Simulation summary

formula, system, theory, remark, result
Al substituting for Mo at the coincidence interface of tetragonal MoSi2(110) with TiN(001), "one solute atom per 1.06 nm², matched at 6:12 surface cells, rotated by 1.7°, TiN strained by 2.7% and -3.8%", DFT (r2SCAN), "not checked against measurements; an idealized interface, with no sites tried inside the TiN; a lower, rearranged form isn't counted", solute energy on the TiN fracture surface minus that on a substitutional site in bulk MoSi₂ -1.08 eV
Mn substituting for Si at the coincidence interface of tetragonal MoSi2(110) with O-terminated α-quartz SiO2(0001), "one solute atom per 1.59 nm², matched at 9:7 surface cells, rotated by 19°, SiO2 strained by 4.4% and 4%", DFT (r2SCAN), "not checked against measurements; an idealized interface, with no sites tried inside the SiO2; the partner has distorted; the fracture surfaces are metastable; a lower, rearranged form isn't counted; the conductor would break within itself first; the bare oxygen-rich face may have a lower form", surface segregation energy of a substitutional solute from bulk MoSi₂ onto the MoSi₂ fracture surface (< 0 when bound) -1.53 eV